First-principles data

Q: What does PET-OMAD-S (machine-learned potential) give for cubic ZrNiCuAl (space group F-43m)?
A: The average volume per atom is 14.3 Å^3/atom.

Task: estimate the DFT-PBEsol result for monoclinic Pb2HgSnSe4 (space group P2/m).
Answer: Debye characteristic temperature from elastic data 169.1 K

Task: estimate the DFT-PBEsol result for tetragonal Cd2ZnS2Te (space group I-4m2).
Answer: average electron effective mass 0.09 m_0

Task: estimate the DFT-r2SCAN result for monoclinic SnGe4Se6 (space group C2/m).
Answer: density of electronic states g(E) within roughly 0.4 eV on either side of the Fermi level 0.254 states/eV per atom, ω_max(Γ) of the simulation cell 205.2 1/cm and energy relative to the composition-weighted average of Sn5Se6 and Ge5Se6 in their C2/m forms -13.11 meV per atom

Q: What does DFT-r2SCAN give for monoclinic Rb2MgZn2Se4 (space group C2/m)?
A: The cell parameter a is 15.75 Å, the b is 4.020 Å, the c-axis length is 7.934 Å, the mass per unit volume is 4.460 g/cm^3, the average nearest-neighbor distance is 2.703 Å and the conventional-cell β is 108.0 °.

Q: What does PET-OMat-S (machine-learned potential) give for Ga7P2As2Sb3 (space group R3m) (on the lattice of In7P2As2Sb3) (remark: without LO-TO splitting)?
A: The highest phonon wavenumber at q = 0 (without LO–TO splitting) is 264 1/cm.

Q: What does DFT-PBEsol give for tetragonal Ba3In2O6 (space group I4/mmm)?
A: The ΔHf is -2.23 eV per atom.

Q: What does PET-OMat-S+D3(BJ) (machine-learned potential) give for monoclinic Lu3H3I2ClBr3 (space group Cm)?
A: The average volume per atom is 21.8 Å^3/atom.

Q: What does EAM (force field) give for trigonal Fe7Al2 (space group P-3m1)?
A: The Hill-averaged shear modulus GH is 74.22 GPa, the E_VRH is 191.4 GPa, the elastic constant C11 is 266.6 GPa, the elastic constant C12 is 104.2 GPa, the elastic constant C13 is 89.45 GPa and the elastic constant C33 is 266.7 GPa.

Q: What does rev-vdW-DF2 give for tetragonal Ni2B (space group I4/mcm) (+1.2% strain applied along the [001] axis)?
A: The density of electronic states g(E) within roughly 0.2 eV on either side of the Fermi level is 0.595 states/eV per atom.

Q: What does DFT-PBEsol give for tetragonal Ba2ScO3F (space group P4/nmm)?
A: The incompressibility is 93 GPa.

Task: estimate the r²SCAN+rVV10 result for monoclinic Cd2Sn2AsSb3 (space group C2).
Answer: average volume per atom 32.7 Å^3/atom

Q: What does DFT-HSE06 give for triclinic KVOBr3Cl (space group P1) ((001) biaxial strain, ε∥ = +1.5%, ε⊥ = 0)?
A: The calculated minimum direct band gap is 2.068 eV.

Task: estimate the DFT-HSE06 result for Nd2PtCu (space group Amm2).
Answer: net spin moment 1.69 μ_B/atom

Q: What does DFT-r2SCAN give for rhombohedral AgNCO (space group R-3) (under 4 GPa pressure)?
A: The total (electronic + ionic) dielectric constant is 6.2.

Q: What does MACE-MPA-0+D3(BJ) (machine-learned potential) give for chalcopyrite CuGaTe2 (+3% strain applied along the [110] axis)?
A: The softest optical mode frequency at q = 0 (negative if unstable) is 57.11 1/cm.